Calculated properties

monoclinic Au5 Cu2 (space group No. 15) was studied in HSE03, where its calculated bandgap energy equals 0.0 eV.
Within PBEsol, a neutral Ga monovacancy (V_Ga) (12-fold site) in trigonal Ga5 Ir1 Zr3 (space group No. 157) (27-atom simulation cell, with respect to the elemental phases) is found to have a defect formation energy of 2.0 eV.
tetragonal Ge1 Mn1 Y1 (space group No. 129) was studied in MACE-MPA-0 (machine-learned potential), where its lowest zone-centre optic mode frequency (negative when imaginary) equals 101.3 cm⁻¹.
A neutral Y-on-Sc antisite (site 2 of 2) in YSc7N8 (space group Fm-3m) (32-atom cell, from the pure elements) was studied in BEEF-vdW, where its defect formation energy equals 1.1 eV.
a (100)-oriented tetragonal Ag1 Ge2 Hf1 surface (space group No. 129) (7.7 Å thick film) was studied in TASK, where its work function Φ equals 4.3 eV.
Within PBEsol, RaAlSiH (space group P3m1) is found to have a median optical transition energy E_med of 2.588 eV.
Ti3Ru (space group Immm) was studied in PBEsol, where its volume per atom equals 15 Å³ per atom.
a (010)-oriented triclinic Ag2 Au4 Pd5 surface (space group No. 2) (14.5 Å thick film) was studied in HSE06, where its calculated bandgap energy equals 0.0 eV.
A substitutional Ge impurity at the Si site (Ge_Si) in cubic La1 Rh1 Si1 (space group No. 198) (1 out of 8) was studied in r²SCAN, where its substitution energy equals 0.2 eV.
monoclinic ordered ZnS0.25Se0.75 (space group No. 8) was studied in LDA, where its calculated largest Eg near the Fermi energy equals 1.083 eV and its calculated HOMO-LUMO gap equals 1.083 eV.
Within r2SCAN+D3(BJ), a neutral I monovacancy (V_I) (site 3 of 3) in rhombohedral Ba1 I6 Pb2 (space group No. 166) (36-atom host supercell) (remark: doubtful: the moment doesn't fit the electron count, so bands are partly filled on this k-mesh) is found to have a net μ_spin per cell of 0.556 μB and a largest local magnetic moment (spin contribution) of 0.021 μB.
tetragonal Mo1 N2 W2 Zr1 (space group No. 99) was studied in optB86b-vdW, where its density of states N(E) averaged over approximately EF ± 0.4 eV equals 0.627 states/eV per atom.
Within r²SCAN, monoclinic Al2 In4 N1 P5 (space group No. 6) is found to have an a of 6.863 Å, a b lattice parameter of 3.966 Å and a c lattice constant of 9.721 Å.
Within HSE06+D3(BJ), P substituting for S (site 2 of 2) in In5GaSe4S2 (space group P3m1) (1 in 6) is found to have a calculated largest Eg near the Fermi energy of 0.608 eV, a calculated HOMO-LUMO gap of 0.094 eV, a net μ_spin per cell of 1 μB and a largest local magnetic moment (spin contribution) of 0.354 μB.
Within r2SCAN+rVV10, monoclinic As1 Ru1 Se1 (space group No. 4) is found to have a formation energy per atom of -0.5 eV atom⁻¹.
NaSbSeS (space group P2/m) was studied in PBEsol, where its median optical transition energy E_med equals 3.291 eV.